compound	theory	remark	result
B diffusion along the Σ5 (001) twist grain boundary in fcc Ir	RPBE	the same calculation in r2SCAN missed its lab check	migration barrier of the interstitial B (along [-130]) 1.65 eV
B diffusion in bulk hcp Ru	r²SCAN	this method missed its lab check	migration barrier of the interstitial B 1.75 eV